r²SCAN+rVV10 gives the (0001) surface of cesium samarium sulfide CsSmS<sub>2</sub> [R-3m, #166] (half a layer of Cs termination above S) a surface energy of 0.54 J/m2.
DD-RSH-CAM predicts that a La dopant on a Hg site in magnesium mercury selenide MgHg<sub>3</sub>Se<sub>4</sub> [P-43m, #215] has a transition level above valence band (+1/0) of 1.04 eV and a transition level below conduction band (+1/0) of 0.00 eV.
r²SCAN+rVV10 with HSE06 band edges gives a native As interstitial in luzonite-type InGa<sub>3</sub>As<sub>4</sub> (in the growth regime where the defect forms most readily) a formation energy with Fermi level in mid gap of 2.68 eV.
r2SCAN meta-GGA predicts that a neutral C vacancy in LiBC [P63/mmc] (C-rich) has a formation energy of 4.37 eV.